Calculated properties

According to PBEsol, harmonic, on the crystal relaxed again in that, trigonal Li2ZrF6 (remark: without LO-TO splitting) has a highest phonon wavenumber at q = 0 (without LO–TO splitting) of 571 cm^-1.
According to r²SCAN, orthorhombic Ce1 Pt1 (No. 63) has a site-resolved spin magnetic moment of Ce of 0.94 Bohr magnetons.